r2SCAN predicts that CuB6AsSe (Pmna) has a density of 4.30 g/cm³, an energy above competing phases of 171 meV/atom and a cohesive energy of 5.20 eV/atom.